Y2Hf2O5Se2 [I4/mmm], Se vacancy; r²SCAN with HSE06 band edges (remark: further charges may be stable); full width at half maximum of the emission band at room temperature for electron capture at charge +2 0.46 eV
carbon [Fd3̄m, no. 227], magnesium–magnesium defect pair (MgC–MgC); r²SCAN; metastable ε(0/1+) − Ev 0.86 eV; metastable acceptor ionization energy (1−/0) 1.69 eV; metastable ε(2−/1−) − Ev -0.30 eV